Task: estimate the DFT (LDA) result for PtZn2In [I-4m2].
Answer: calculated band gap 0.00 eV